Computed values

Calculations on AuInO2 (P6_3/mmc) with DFT-r2SCAN yield a calculated direct gap Eg^dir of 1.38 eV and a calculated electronic band gap Eg with SOC included of 0.21 eV.